Calculated properties

crystal & symmetry & method & remark & total magnetic moment per atom [Bohr magnetons per atom] & measured \\
\hline
monoclinic FeWBr3Cl3 & Cc & r2SCAN+U+rVV10 & - & 0.0 & - \\
orthorhombic Ti3Nb2Sb & Pmm2 & r2SCAN & the magnetic order is undecided & 0.0 & - \\
MgZnSnSiAs4 & I-4 & r2SCAN+rVV10 & - & 0.0 & - \\
orthorhombic LaRhO3 & Pnma & HSE06 & - & 0.0 & - \\
MgRu2O6 & Pbcn & r2SCAN+rVV10 & - & 0.0 & - \\
trigonal MoAgAsS & P3m1 & r2SCAN+rVV10 & - & 0.0 & - \\
orthorhombic VNiGe & Pnma & PBEsol & - & 0.0 & - \\
tetragonal Li2Ru2Ge2B & I4/mmm & r2SCAN & - & 0.0 & - \\
Ca5VP4 & P-1 & r2SCAN & - & 0.0 & - \\
monoclinic Rb7Li5Cd3Mn2Fe2Se14 & C2 & r2SCAN+rVV10 & - & 0.0 & - \\
orthorhombic Sr2IrO3 & Immm & r2SCAN & - & 0.0 & - \\
orthorhombic Ti2GeO3 & Amm2 & r2SCAN+U & - & 0.0 & - \\
orthorhombic MgNb2Si & Fmm2 & r2SCAN & - & 0.0 & - \\
hexagonal BaFe12O19 & P63mc & HSE06 & the magnetic order is undecided & 0.6 & BaFe12O19 (M-type magnetoplumbite, P63/mmc): saturation moment per atom 0.616 μB \\
hexagonal TiSi2N4 & P63mc & r2SCAN & - & 0.0 & - \\
monoclinic KYP2O7 & P21/c & r2SCAN+rVV10 & - & 0.0 & - \\
Ni3BiS & Pmma & r2SCAN+rVV10 & - & 0.0 & - \\
SrMn2Co2Al2Sn2 & P4mm & r2SCAN & - & 0.2 & - \\
hexagonal Ni2VGe & P63/mmc & r2SCAN & - & 0.0 & - \\
Fe6AlTi4O16(AsO4) & C2 & r2SCAN+U & - & 0.0 & - \\
orthorhombic CoNi & Pmma & r2SCAN & - & 1.3 & CoNi (Fm-3m): saturation moment per atom 1.2 μB (extrapolated to 0 K and infinite field, magnetic induction) \\
rhombohedral Ca2OCl2 & R-3m & r2SCAN+rVV10 & - & 0.0 & - \\
ErNi2ScO5 & Cmcm & r2SCAN+U & 4f moments left out & 0.0 & - \\
orthorhombic HfRhAs & Pnma & r2SCAN & - & 0.0 & - \\